Simulation summary

Calculations on the transition state of the gas-phase reaction MoOF4 + Si(OCH3)(OSiH3)3 → MoO(OSi(OSiH3)3)F3 + CH3F (singlet path; second reactant: a molecular model of a methoxy group; surface modeled: silica) with ωB97X-D3(BJ) yield an imaginary frequency magnitude of 618 1/cm and a Hirshfeld partial charge summed over the first reactant's atoms of -0.20 e.

With ωB97X-D3(BJ), we obtain for the transition state of the gas-phase reaction SiCl(CH3)3 + Si(NH2)(OSiH3)3 → Si(CH3)3(NH2) + SiCl(OSiH3)3 (singlet path, step 2 of 2; second reactant: a molecular model of an amino group on oxide; surface modeled: silicon oxynitride) an imaginary frequency magnitude of 95 1/cm and a Hirshfeld partial charge summed over the first reactant's atoms of -0.01 e.

With ωB97X-D3(BJ), we obtain for the transition state of the gas-phase reaction Ru(C2H5)Cp(CO)2 + Si(NH2)4 → Ru(NHSi(NH2)3)(C2H5)(CO)2 + CpH (singlet path; second reactant: a molecular model of an amino group; surface modeled: silicon nitride) (remark: another of the model's groups binds in the highest saddle, which may lie too low) an imaginary frequency magnitude of 1178 1/cm, a length of the additional Ru-N bond between the two reactants of 2.18 angstrom, a Mayer bond order of the additional Ru–N bond between the two reactants of 0.39 and a Hirshfeld partial charge summed over the first reactant's atoms of -0.08 e.

Calculations on the TS of the ligand exchange IrF6(g) + SiH2I2(g) → IrF5I(g) + SiH2FI(g) (quartet path, step 2 of 2) with ωB97X-D3(BJ) yield an imaginary frequency magnitude of 100 1/cm, a Hirshfeld partial charge summed over the first reactant's atoms of -0.24 e and an α minus β electron population on the first reactant's atoms of 2.07.

With ωB97X-D3(BJ), we obtain for the transition state of the gas-phase ligand exchange SiH3N(CH3)2 + Al(CH3)3 → SiH2(CH3)(N(CH3)2) + AlH(CH3)2 (singlet path) an imaginary frequency magnitude of 164 1/cm, a length of the additional Si-Al bond between the two reactants of 2.62 angstrom, a Mayer bond order of the additional Si–Al bond between the two reactants of 0.27 and a Hirshfeld partial charge summed over the first reactant's atoms of -0.01 e.

Calculations on the transition state of the gas-phase silylation WH2Cp2 + SiH4 → WH2(SiH3)Cp + CpH (singlet path, step 1 of 2) with ωB97X-D3(BJ) yield an imaginary frequency magnitude of 107 1/cm, a length of the additional W-H bond between the two reactants of 1.81 angstrom, a Mayer bond order of the additional W–H bond between the two reactants of 0.36 and a Hirshfeld partial charge summed over the first reactant's atoms of 0.02 e.

Calculations on the transition state for C6H5NH2 + Si(NH2)4 → NH3 + Si(NH2)3(NHC6H5) in the gas phase (singlet path; second reactant: a molecular model of an amino group; surface modeled: silicon nitride) with ωB97X-D3(BJ) yield an imaginary frequency magnitude of 1048 1/cm and a Hirshfeld partial charge summed over the first reactant's atoms of -0.12 e.

With ωB97X-D3(BJ), we obtain for the TS of the ligand exchange TiI4(g) + SiCl4(g) → TiClI3(g) + SiCl3I(g) (singlet path) an imaginary frequency magnitude of 59 1/cm and a Hirshfeld partial charge summed over the first reactant's atoms of 0.09 e.

Calculations on the transition state of the gas-phase oxidative addition RhCp + HI → RhHCpI (triplet path) with ωB97X-D3(BJ) yield an imaginary frequency magnitude of 496 1/cm, a Hirshfeld partial charge summed over the first reactant's atoms of -0.15 e and an α minus β electron population on the first reactant's atoms of 1.90.

Calculations on the gas-phase oxidative-addition TS for RhCl3 + HCl → RhHCl4 (triplet path) with ωB97X-D3(BJ) yield an imaginary frequency magnitude of 807 1/cm, a Hirshfeld partial charge summed over the first reactant's atoms of 0.07 e and an α minus β electron population on the first reactant's atoms of 2.00.

Calculations on the transition state of the gas-phase reaction HfCpCl3 + Si(NH2)4 → Hf(NH2)Cl3 + Si(NH2)3(cyclo[CHCHCHCHCH]) (singlet path, step 2 of 2; second reactant: a molecular model of an amino group; surface modeled: silicon nitride) with ωB97X-D3(BJ) (remark: another of the model's groups binds in the highest saddle, which may lie too low) yield an imaginary frequency magnitude of 32 1/cm, a length of the additional Hf-N bond between the two reactants of 2.35 angstrom, a Mayer bond order of the additional Hf–N bond between the two reactants of 0.46 and a Hirshfeld partial charge summed over the first reactant's atoms of -0.11 e.

Calculations on the transition state of the gas-phase abstraction SiH2Cl2 + H → SiHCl2 + H2 (doublet path) with ωB97X-D3(BJ) yield an imaginary frequency magnitude of 1082 1/cm, a Hirshfeld partial charge summed over the first reactant's atoms of 0.01 e and an α minus β electron population on the first reactant's atoms of 0.36.

Calculations on the gas-phase oxidative-addition TS for RhCl(CO)2 + CH3CH2I → Rh(C2H5)ClI(CO)2 (singlet path) with ωB97X-D3(BJ) yield an imaginary frequency magnitude of 320 1/cm and a Hirshfeld partial charge summed over the first reactant's atoms of -0.12 e.

With ωB97X-D3(BJ), we obtain for the transition state of the gas-phase oxygen transfer MoI4 + N2O → MoOI4 + N2 (singlet path) (remark: spin-contaminated) an imaginary frequency magnitude of 1657 1/cm, a Hirshfeld partial charge summed over the first reactant's atoms of 0.03 e and a magnitude of the net spin population on the first reactant's atoms of 0.33.

Calculations on the transition state for C6H5NH2 + cyclo[OSiH2OSiH2] → C6H5NHSiH2OSiH2OH in the gas phase (singlet path; second reactant: a molecular model of a siloxane ring of two Si; surface modeled: silica) with ωB97X-D3(BJ) yield an imaginary frequency magnitude of 224 1/cm and a Hirshfeld partial charge summed over the first reactant's atoms of 0.37 e.

Calculations on the RhF6 + HI → RhF5I + HF protolysis transition state in the gas phase (quartet path, step 2 of 2) with ωB97X-D3(BJ) yield an imaginary frequency magnitude of 104 1/cm, a Hirshfeld partial charge summed over the first reactant's atoms of -0.25 e and an α minus β electron population on the first reactant's atoms of 2.06.

With ωB97X-D3(BJ), we obtain for the TS of the ligand exchange SiBr4(g) + AlCl3(g) → SiBr3Cl(g) + AlBrCl2(g) (singlet path) an imaginary frequency magnitude of 72 1/cm and a Hirshfeld partial charge summed over the first reactant's atoms of 0.07 e.

With ωB97X-D3(BJ), we obtain for the transition state of the gas-phase reaction Hf(CH3O)3Cp + Si(NH2)4 → Hf(CH3O)3(NH2) + Si(NH2)3(cyclo[CHCHCHCHCH]) (singlet path, step 2 of 2; second reactant: a molecular model of an amino group; surface modeled: silicon nitride) (remark: another of the model's groups binds in the highest saddle, which may lie too low) an imaginary frequency magnitude of 71 1/cm, a length of the additional Hf-N bond between the two reactants of 2.39 angstrom, a Mayer bond order of the additional Hf–N bond between the two reactants of 0.38 and a Hirshfeld partial charge summed over the first reactant's atoms of -0.04 e.

Calculations on the transition state of the gas-phase oxidative addition Mo(CH2CHCH2)Cp(CO) + SiH2Cl2 → MoH(CH2CHCH2)(SiHCl2)Cp(CO) (singlet path, step 2 of 2) with ωB97X-D3(BJ) yield an imaginary frequency magnitude of 544 1/cm and a Hirshfeld partial charge summed over the first reactant's atoms of 0.01 e.

Calculations on the MoO2F2 + N2H4 → MoO2(NH2NH)F + HF protolysis transition state in the gas phase (singlet path) with ωB97X-D3(BJ) yield an imaginary frequency magnitude of 582 1/cm and a Hirshfeld partial charge summed over the first reactant's atoms of -0.25 e.

With ωB97X-D3(BJ), we obtain for the transition state for Si(CH3)3(OCH3) + Si(NH2)4 → Si(CH3)3(NH2) + Si(NH2)3(OCH3) in the gas phase (singlet path; second reactant: a molecular model of an amino group; surface modeled: silicon nitride) an imaginary frequency magnitude of 85 1/cm and a Hirshfeld partial charge summed over the first reactant's atoms of -0.07 e.

With ωB97X-D3(BJ), we obtain for the transition state of the gas-phase reaction SiCl3(CH2CH2CH3) + HOSiH2OSiH2OH → SiCl2(CH2CH2CH3)(OSiH2OSiH2OH) + HCl (singlet path; second reactant: a molecular model of a pair of neighbouring silanols; surface modeled: silica) an imaginary frequency magnitude of 159 1/cm and a Hirshfeld partial charge summed over the first reactant's atoms of -0.17 e.

Calculations on the gas-phase oxidative-addition TS for Ru(CO)4 + CH3OH → RuH(CH3O)(CO)4 (singlet path) with ωB97X-D3(BJ) yield an imaginary frequency magnitude of 1396 1/cm and a Hirshfeld partial charge summed over the first reactant's atoms of 0.20 e.

With ωB97X-D3(BJ), we obtain for the TS of the ligand exchange Rh(CH2CHCH2)(CO)2(g) + AlCl3(g) → RhCl(CO)2(g) + Al(CH2CHCH2)Cl2(g) (singlet path, step 1 of 2) an imaginary frequency magnitude of 107 1/cm and a Hirshfeld partial charge summed over the first reactant's atoms of 0.32 e.

Calculations on the transition state of the gas-phase abstraction Cu(iPr-amd) + CH3 → Cu(CH3CH(CH3)NC(CH3)NC(CH3)CH3) + CH4 (doublet path; iPr-amd: N,N'-diisopropylacetamidinate) with ωB97X-D3(BJ) yield an imaginary frequency magnitude of 1313 1/cm, a length of the additional Cu-C bond between the two reactants of 2.01 angstrom, a Mayer bond order of the additional Cu–C bond between the two reactants of 0.65, a Hirshfeld partial charge summed over the first reactant's atoms of 0.14 e and an α minus β electron population on the first reactant's atoms of 0.79.

Calculations on the transition state of the gas-phase reaction Hf(MeCp)2(CH3)2 + Si(NH2)4 → Hf(NHSi(NH2)3)(MeCp)(CH3)2 + MeCpH (singlet path; second reactant: a molecular model of an amino group; surface modeled: silicon nitride; MeCpH: 1-methylcyclopentadiene) with ωB97X-D3(BJ) (remark: another of the model's groups binds in the highest saddle, which may lie too low) yield an imaginary frequency magnitude of 1512 1/cm, a length of the additional Hf-N bond between the two reactants of 2.39 angstrom, a Mayer bond order of the additional Hf–N bond between the two reactants of 0.42 and a Hirshfeld partial charge summed over the first reactant's atoms of -0.15 e.

Calculations on the TS of the addition reaction MoOF4(g) + NH3(g) → Mo(NH2)(OH)F4(g) (singlet path) with ωB97X-V yield an imaginary frequency magnitude of 1114 1/cm and a Hirshfeld partial charge summed over the first reactant's atoms of -0.07 e.

With ωB97X-D3(BJ), we obtain for the transition state of the gas-phase oxidative addition Ir(EtCp) + H2O → IrH(EtCp)(OH) (triplet path) an imaginary frequency magnitude of 1304 1/cm, a Hirshfeld partial charge summed over the first reactant's atoms of 0.04 e and an α minus β electron population on the first reactant's atoms of 1.73.

Calculations on the transition state of the gas-phase ligand exchange Ru(EtCp)(dmpd) + Al(CH3)3 → Ru(EtCp)(CH3) + Al(dmpd)(CH3)2 (singlet path, step 1 of 2; dmpd: 2,4-dimethylpentadienyl) with ωB97X-D3(BJ) yield an imaginary frequency magnitude of 84 1/cm and a Hirshfeld partial charge summed over the first reactant's atoms of 0.32 e.

Calculations on the transition state of the gas-phase abstraction Rh(cod)Cp + OH → Rh(cyclo[CH2CH2CHCHCH2CHCHCH])Cp + H2O (doublet path; cod: 1,5-cyclooctadiene) with ωB97X-D3(BJ) yield an imaginary frequency magnitude of 1527 1/cm, a length of the additional Rh-O bond between the two reactants of 2.39 angstrom, a Mayer bond order of the additional Rh–O bond between the two reactants of 0.38, a Hirshfeld partial charge summed over the first reactant's atoms of 0.26 e and an α minus β electron population on the first reactant's atoms of 0.87.

With ωB97X-D3(BJ), we obtain for the transition state of the gas-phase oxidative addition RhCl(PF3)2 + CH3CH2I → Rh(C2H5)ClI(PF3)2 (singlet path) an imaginary frequency magnitude of 304 1/cm and a Hirshfeld partial charge summed over the first reactant's atoms of -0.12 e.

With ωB97X-D3(BJ), we obtain for the transition state of the gas-phase addition MoO2F2 + H2 → MoH(O)(OH)F2 (singlet path) an imaginary frequency magnitude of 1666 1/cm, a length of the additional Mo-H bond between the two reactants of 1.87 angstrom, a Mayer bond order of the additional Mo–H bond between the two reactants of 0.25 and a Hirshfeld partial charge summed over the first reactant's atoms of -0.06 e.